When Ra2AgScO4 [P4/mmm, no. 123] is calculated with HSE06, the calculated Eg is 3.27 eV.